LDA gives (Be, Sn)-codoped w-AlN with Be on 16.7% and Sn on 16.7% of cation sites (fully relaxed, single Al32Be8Sn8N48 SQS) an open-circuit longitudinal sound velocity along the c axis of 9.28 km s⁻¹.
optB88-vdW//r²SCAN+rVV10 gives the reaction Mo(CO)6 → Mo(CO)5* + CO on AlN(0001) with three NH2 and one NH3 per four surface Al atoms (lateral cell area: 1.00 nm²) (remark: not checked against measurements; the polar slab has an unscreened field) a ΔE_rxn (separated reactants → adsorbed products) of 0.00 eV, a reaction energy including product desorption, relative to the separated reactants of 0.24 eV and a by-product desorption energy of 0.25 eV.
optB88-vdW//r²SCAN+rVV10 predicts that the reaction [C5H7O2]* + MoOCl4 → Cl* + [C5H7O2]MoOCl3* at a full inhibitor layer of acetylacetone (enol) (bound by Hacac + OH* → C5H7O2* + H2O; 3.6 per nm²) on non-crystalline Al2O3 with 7.2 surface OH groups per square nanometer (lateral cell area: 1.11 nm²) (remark: not checked against measurements; a higher saddle may lie on the way; an unconfirmed saddle; one patch of a glass that a learned potential made; the slab has a lower form) has an apparent activation energy relative to the separated reactants of 2.10 eV.
r2SCAN gives S substituting for Ir at the Σ3 (112)[1-10] symmetric tilt grain boundary in CsCl-type IrAl (one solute atom per 0.88 nm²) (remark: not checked against measurements) an energy of the solute at its most stable segregation site minus that on a substitutional site in bulk IrAl of -1.40 eV.
rev-vdW-DF2//r²SCAN+rVV10 gives Hf(NEtMe)4 adsorbed on amorphous SiO2 with 4.1 OH per nm² (intact molecule, surface coverage 0.69 nm^-2) (remark: the same calculation in r2SCAN+rVV10 missed its lab check; one small patch, and a learned potential made the glass; the surface is metastable, as it has a lower form; at best metastable, as a reacted form is lower in r2SCAN+rVV10) an energy of adsorption, negative when adsorption is favorable of -1.31 eV.
r²SCAN+rVV10 + SOC predicts that V_Ga point defect in a suspended GaTe monolayer (remark: such values missed their lab check) has a donor level (+/0) above E_v of -0.22 eV, a donor level (+/0) below E_c of 1.93 eV, a (+1/0) transition level referenced to vacuum of -5.63 eV, an acceptor level (0/-) above E_v of 0.63 eV, an acceptor level (0/-) below E_c of 1.08 eV and a (0/-1) transition level referenced to vacuum of -4.78 eV.
r²SCAN+rVV10//rev-vdW-DF2 predicts that the bond scission of adsorbed SiBr3N(CH3)2 that gives N(CH3)2* and SiBr3* on Si-terminated C54-type TiSi2(111) (remark: the same calculation in rev-vdW-DF2 missed its lab check; a lower path, on which other bonds change too, may exist; only an estimate, as no saddle converged; further bonds break past the saddle) has an activation barrier relative to the adsorbed reactant of 1.09 eV and a TS energy vs. gas-phase reactant of 0.35 eV.
a collision-limit estimate on r²SCAN-D4//PBE0-D3(BJ) predicts that the gas-phase reaction InH2Et → InH2 + Et (remark: not checked against measurements) has a maximum possible log10 k∞ at 200 °C, k∞ in s⁻¹ of -5.6, a maximum possible log10 k∞ at 300 °C, k∞ in s⁻¹ of -1.4 and a maximum possible log10 k∞ at 400 °C, k∞ in s⁻¹ of 1.5.